Formula	Symmetry	Functional	States at the Fermi level [per eV per atom]
TaSiAs	No. 129	r2SCAN	0.24